Ag₂NbO₃ [R3̄, No. 148] by r2SCAN -> heat of formation -1.73 eV atom⁻¹
LiCoSi [Pnma, No. 62] by r2SCAN -> calculated energy band gap 0.00 eV
Nb₄C₃N [R3̄m, No. 166] by r2SCAN -> V/N 11.2 Å^3/atom
Zn₃MoO₆ [Pban, No. 50] by r2SCAN -> magnetization M 0.00 μB per atom